We ran DFT-r2SCAN on CaAgSe2 (space group Fd-3m) and found that its net spin moment is 0.17 Bohr magnetons per atom.